At the DFT (PBEsol) level, an isolated sheet of GaInSSe (biaxial in-plane strain ε = -0.5%) (remark: doubtful) shows an ionization potential of 5.70 eV.
According to EAM (force field), MoTi in Pm3̄m has a volume of 16.4 Å³ per atom.
At the DFT (PBE) level, Ba₃HfO₉Sn₂ in P4/mmm shows a volume of 14.7 Å³ per atom.
According to PBE+U, AgCu₂Mn₆O₁₂ in P3̄ has a net magnetic moment of 1.00 μB per atom.
At the PBE+D3(BJ) level, ReSTe in P6̄m2 shows a formation energy of -0.06 eV per atom.
At the DFT (PBEsol) level, Ni3Ag3GaBi in Pmm2 (at 2.5 GPa) shows a longest distance from Ag to its first shell of neighbours of 2.968 Å and a change in volume of -2.552 %.
According to PET-OMat-S (machine-learned potential), BaO₆SrTi₂ in P4/mmm ((001)-plane biaxial strain: +1%) has a volume of 12.9 Å³ per atom.
At the WC level, CoGePt₃Si₃ in Pm shows a density of states within about 0.2 eV of the Fermi level of 0.281 states/eV per atom.
According to PBE+D3, AlInO₃ in R3c ((0001)-plane biaxial strain: +3%) has a hole mass (harmonic mean over directions) of 2.822 m_e.
At the rigid-ion Morse (force field) level, Sr4ZrSn3O12 in Pmmm (at 2 GPa) shows a volume of 13.5 Å³ per atom.
According to DFT (PBE), strontium zinc tungstate in P2₁/c has a shortest distance from W to its first shell of neighbours of 1.936 Å and a longest distance from W to its first shell of neighbours of 1.938 Å.
According to MACE-MPA-0 (machine-learned potential), LaSO in Cmce (+1.5% uniaxial strain along [100]) has a lowest optical phonon at the zone centre (negative if imaginary) of 103.4 cm⁻¹.
At the DFT (LDA) level, CdNiPt₂ in C2/m ((010)-plane biaxial strain: +1%) (remark: doubtful) shows an energy relative to the unstrained cell of 2.800 meV/atom.
At the DFT (LDA) level, 4H-germanium in P6₃/mmc ((0001)-plane biaxial strain: +2%) shows an energy relative to the unstrained cell of 9.070 meV/atom and a mean in-plane stress, positive in tension of 3.121 GPa.
At the optB88-vdW level, GeN₄Pb₂Zr in Cm shows a calculated smallest direct gap of 2.042 eV.
According to DFT (PBE), PtNiGe2 in Pmn21 (+3% uniaxial strain along [001]) has a volume of 15.6 Å³ per atom.